Computed values

1. Heusler InAu$_2$Y (Fm$\bar{3}$m): MS2 density of states N(E) averaged over approximately E$_F$ ± 0.2 eV 0.412 states/eV per atom, average band velocity magnitude at E$_F$ 8.412 10⁵ m/s
2. A15 Ta3Au (Pm-3n), +1.5% biaxial strain in the (001) plane, other dimensions held: GGA-PBEsol density of states N(E) averaged over approximately E$_F$ ± 0.2 eV 1.424 states/eV per atom, E(ε) − E(0) 12.51 meV/atom, average in-plane stress (tensile positive) 7.464 GPa